Calculated properties

When Al(Me-amd)(C$_2$H$_5$)$_2$ surface species on Al/Rh-terminated RhAl(110) (Me-amd: N,N'-dimethylacetamidinate) is calculated with rev-vdW-DF2, the minimum adsorbate–surface Al–Rh distance is 2.50 Å, the shortest bond from adsorbate Al to surface Al is 3.08 Å, the minimum adsorbate–surface N–Al distance is 2.04 Å, the minimum adsorbate–surface N–Rh distance is 2.19 Å, the Al–C bond length in the adsorbate is 2.01 Å and the longest intra-adsorbate C-C bond length is 1.53 Å. When Al(CH$_3$)F on the (111) surface of rhodium is calculated with rev-vdW-DF2 (remark: some starts fell apart, so it may be short-lived), the minimum adsorbate–surface Al–Rh distance is 2.44 Å, the minimum adsorbate–surface C–Rh distance is 2.17 Å, the Al–C bond length in the adsorbate is 2.32 Å, the C–H bond length in the adsorbate is 1.10 Å and the Al–F bond length in the adsorbate is 1.66 Å.